First-principles data

| crystal | case | functional | remark | E_ads for reactive adsorption from the gas phase (negative if exothermic) [eV] |
|---|---|---|---|---|
| MeCHO adsorbed on Si(100)-(2×1), with one OH and one H on each dimer, and every OH on the same side of the row | coverage 0.85 per nm², reacted: its O on 1 Si, 1 of its C on 1 Si, inserted into a surface bond, and in the surface 1 Si-Si bond opened | ωB97M-V//r²SCAN+rVV10 | not checked against measurements; other products may be lower | -1.89 |
| NH on an amorphous SiO2 film surface with [OH] = 4.1 nm⁻² | coverage 0.69 per nm², reacted: NH2 (with H from the surface, on O) | rev-vdW-DF2//r²SCAN+rVV10 | the same calculation in r2SCAN+rVV10 missed its lab check; one small patch, and a learned potential made the glass; the surface is metastable, as it has a lower form; other products may be lower | -2.26 |